Computed values

Calculations on the reaction Rh(C2H4)2(acac)* → Rh(C2H4)(acac)* + C2H4* on Rh(111) precovered with 10.2 O per nm² (1.57 nm² cell, acac: acetylacetonate) with harmonic transition-state theory on rev-vdW-DF2 (remark: this method missed its lab check on clean surfaces' barriers; includes a transfer of charge that depends on the cell, and is probably overstated; may be too fast, as any rise to the separated fragments isn't counted) yield a log10(k_f/s⁻¹) at 200 °C of 5.4, a log10(k_f/s⁻¹) at 300 °C of 7.3 and a log10(k_f/s⁻¹) at 400 °C of 8.6.